First-principles data

## Ag<sub>3</sub>AuI<sub>4</sub>In<sub>4</sub>N<sub>4</sub> [C2]
GGA-PBE results
lattice constant a: 7.774 Å
lattice parameter b: 12.99 Å
cell length c: 7.967 Å
density: 6.370 g/cm3
⟨d<sub>NN</sub>⟩: 2.334 Å
lattice parameter β (conventional cell): 90.20 deg

## IIn<sub>2</sub>P [P-6m2], at p = 1 GPa
rev-vdW-DF2 results
lattice constant a: 4.168 Å
cell length c: 18.92 Å
density: 4.521 g/cm3
⟨d<sub>NN</sub>⟩: 2.802 Å
shortest I–neighbor distance in the first coordination shell: 3.118 Å
distance from iodine to the furthest atom in its first coordination sphere: 3.118 Å

## HgS<sub>4</sub>Sc<sub>2</sub> [I-4], at p = 2 GPa
GGA-PBEsol results
lattice constant a: 5.448 Å
cell length c: 11.23 Å
density: 4.173 g/cm3
⟨d<sub>NN</sub>⟩: 2.433 Å
mean bond length between the Sc site and its 4 nearest neighbours: 2.418 Å

## CdFeOS [R3m], -0.5% uniaxial strain parallel to [0001]
GGA-PBEsol results
lattice constant a: 3.290 Å
cell length c: 17.83 Å
density: 6.446 g/cm3
⟨d<sub>NN</sub>⟩: 2.301 Å
shortest Fe–neighbor distance in the first coordination shell: 2.239 Å
distance from iron to the furthest atom in its first coordination sphere: 2.367 Å

## ordered Ge<sub>0.5</sub>Si<sub>0.5</sub>O<sub>2</sub> [P2<sub>1</sub>], -0.75% (001) biaxial strain
GGA-PBEsol results
lattice constant a: 4.938 Å
lattice parameter b: 4.975 Å
cell length c: 7.030 Å
density: 3.168 g/cm3
out-of-plane strain normal to (001): 0.146 %

## Mo<sub>3</sub>S<sub>4</sub>Te<sub>2</sub>, two-dimensional structure, uniaxial strain of -0.8% parallel to the shortest primitive vector
GGA-PBEsol results
lattice constant a: 3.228 Å
lattice parameter b: 16.82 Å
⟨d<sub>NN</sub>⟩: 2.457 Å
out-of-plane distance between the outermost atoms: 3.526 Å
shortest Mo–neighbor distance in the first coordination shell: 2.378 Å
distance from molybdenum to the furthest atom in its first coordination sphere: 2.703 Å

## cubic vanadium carbide
GGA-PBE results
lattice constant a: 4.158 Å
density: 5.817 g/cm3
⟨d<sub>NN</sub>⟩: 2.079 Å
experiment: a = 4.16 Å, density = 5.81 g/cm³ (NaCl type, theoretical density)

## CdO<sub>2</sub>Sn [P4mm]
rev-vdW-DF2 results
lattice constant a: 3.973 Å
cell length c: 4.411 Å
density: 6.277 g/cm3
⟨d<sub>NN</sub>⟩: 2.223 Å